Compound & Case & Method & Remark & Solute binding energy at the most stable site relative to a substitutional site in bulk Cu, negative if bound [eV] \\
\hline
S at the Σ9 (111)/(-1-15)[1-10] asymmetric tilt grain boundary in fcc Cu & one solute atom per 1.00 nm² & RPBE & the same calculation in r2SCAN missed its lab check & -0.54 \\